{"formula": "clean α-Al2O3(0001)", "case": "Cl atom (bonded to Zr) of intact adsorbed ZrCl4, surface coverage 0.73 nm⁻²", "xc": "HSE06 ΔSCF on r²SCAN+rVV10 geometries", "remark": "not checked against measurements", "EB(Cl 2p3/2) − EB(Cl 2p3/2, Cl bonded to Zr in ZrCl4 gas) [eV]": -2.72}